DFT results

[DFT-r2SCAN] ordered In₀.₃₇₅Ga₀.₆₂₅P₀.₂₅Sb₀.₇₅ (No. 25), S at the P position (S_P) (next to 2 Ga and 2 In), 1-in-4 replacement: substitution energy = -0.09 eV
[DFT-HSE06] A-type La₂O₃, Sc at the La position (Sc_La), 1-in-18 replacement (remark: doubtful: it includes the strain energy of another functional's geometry): substitution energy = 0.15 eV
[r2SCAN+D3(BJ)] Ga4TeS3 (Cm), I substituting for S (site 1 of 3), 1 in 12: substitution energy = 2.08 eV
[DFT-HSE06] stannite Cu2CdSnSe4 (I-42m), Fe substituting for Sn, 1 in 4 (remark: doubtful: it includes the strain energy of another functional's geometry): substitution energy = 0.78 eV
[TM] Rh6 Ta1 V1 (No. 123), Ti at the Ta position (Ti_Ta), 1-in-4 replacement (remark: doubtful: it includes the strain energy of another functional's geometry): substitution energy = -0.26 eV
[DFT-HSE06] Ag2 Al2 La1 (No. 67), Au at the Ag position (Au_Ag) (4-fold site), 1-in-12 replacement: substitution energy = -0.99 eV
[DFT-PBEsol] Co3 Fe1 Ni8 (No. 162), Au at the Ni position (Au_Ni) (next to 3 Fe and 9 Ni), 1-in-24 replacement: substitution energy = 0.70 eV
[DFT-r2SCAN] Al1 Nb6 W1 (No. 200), Cd at the Al position (Cd_Al), 1-in-4 replacement: substitution energy = 1.52 eV
[DFT-r2SCAN] Al1 Te2 Zr6 (No. 157), Se at the Te position (Se_Te), 1-in-6 replacement: substitution energy = -0.47 eV
[optB86b-vdW] Al4 Ni2 Pt1 Ru1 (No. 123), Au at the Ni position (Au_Ni) (site 1 of 2), 1-in-8 replacement (remark: doubtful: it includes the strain energy of another functional's geometry): substitution energy = 1.11 eV
[DFT-r2SCAN] In1 Pd2 (No. 62), Au at the Pd position (Au_Pd) (site 1 of 2), 1-in-16 replacement: substitution energy = 0.36 eV
[DFT-r2SCAN] Au2 Mg8 Pd1 (No. 71), Zn at the Mg position (Zn_Mg) (next to 2 Au, 8 Mg and 2 Pd), 1-in-32 replacement: substitution energy = 0.13 eV
[DFT-HSE06] InSn3Te4 (P4/mmm), Ge substituting for Sn (site 1 of 2), 1 in 12: substitution energy = 0.57 eV
[DFT-r2SCAN] Ga2 Mg1 N4 Sn1 (No. 121), Nb at the Sn position (Nb_Sn), 1-in-4 replacement: substitution energy = -1.50 eV
[AM05] C11b Cr₂Al, Re at the Cr position (Re_Cr), 1-in-18 replacement (remark: doubtful: it includes the strain energy of another functional's geometry): substitution energy = -0.18 eV
[AM05] Hf5 Si3 (No. 193), Pb at the Si position (Pb_Si), 1-in-12 replacement (remark: doubtful: it includes the strain energy of another functional's geometry): substitution energy = 2.53 eV
[r2SCAN+SOC] Sb1 Ta1 Ti2 (No. 131), Nb at the Ta position (Nb_Ta), 1-in-8 replacement: substitution energy = -0.29 eV
[DFT-PBEsol] La3 Pd4 Zn4 (No. 12), Ga at the Zn position (Ga_Zn), 1-in-12 replacement: substitution energy = -0.48 eV
[DFT-r2SCAN] GdInO3 (P63cm), Ag substituting for In, 1 in 6: substitution energy = 4.68 eV
[DFT-PBEsol] Al4 Ca1 (No. 139), Sc at the Ca position (Sc_Ca), 1-in-9 replacement: substitution energy = 0.79 eV
[SevenNet-0 (machine-learned potential)] Ge1 S2 (No. 122), Fe at the Ge position (Fe_Ge), 1-in-16 replacement: substitution energy = 0.92 eV
[r2SCAN+rVV10] Cu1 O1 (No. 131), Ag at the Cu position (Ag_Cu), 1-in-16 replacement (remark: doubtful: it includes the strain energy of another functional's geometry): substitution energy = 1.09 eV
[DFT-PBEsol] Al1 Rh3 (No. 127), Cd at the Al position (Cd_Al), 1-in-8 replacement: substitution energy = 2.85 eV
[mBEEF] Hf1 N2 W3 (No. 99), C at the N position (C_N) (next to 4 Hf and 2 W), 1-in-8 replacement (remark: doubtful: it includes the strain energy of another functional's geometry): substitution energy = 1.80 eV
[DFT (LDA)] Ca2 Cl2 S1 (No. 166), Se at the S position (Se_S), 1-in-7 replacement (remark: doubtful: it includes the strain energy of another functional's geometry): substitution energy = 0.55 eV
[WC] ordered Mg₀.₂Cd₀.₄Zn₀.₄O (No. 8), Hg at the Zn position (Hg_Zn) (site 2 of 2), 1-in-6 replacement (remark: doubtful: it includes the strain energy of another functional's geometry): substitution energy = 2.28 eV
[r2SCAN+D4] ordered Ga₀.₈₇₅Al₀.₁₂₅Se₀.₇₅S₀.₂₅ (No. 156), Bi at the S position (Bi_S) (next to 3 Ga), 1-in-6 replacement: substitution energy = 2.63 eV
[PET-OMat-S (machine-learned potential)] cubic ZnO₂, Cu at the Zn position (Cu_Zn), 1-in-16 replacement: substitution energy = 1.85 eV
[DFT-r2SCAN] ZnCd3Se4 (P-43m), Hg substituting for Zn, 1 in 4: substitution energy = 1.17 eV
[DFT-PBEsol] FeSi2 (P4/mmm), Pt substituting for Si, 1 in 16: substitution energy = 0.33 eV
[SCAN+rVV10] ordered Mg₀.₇₅Hg₀.₂₅Te (No. 215), Br at the Te position (Br_Te), 1-in-16 replacement (remark: doubtful: it includes the strain energy of another functional's geometry): substitution energy = -0.16 eV
[r2SCAN+SOC] C1 Hf2 Mg1 (No. 160), B at the C position (B_C), 1-in-7 replacement (remark: doubtful: it includes the strain energy of another functional's geometry): substitution energy = 1.20 eV